Computed values

Pt/Rh(111) under +1% strain at 150 °C and 10000 Pa / PBE (remark: counted from water less hydrogen) / ΔE_O 1.85 eV
+1.8% strained Os(0001) at 10000 Pa and 280 °C / RPBE (remark: counted from water less hydrogen) / ΔE_O -0.18 eV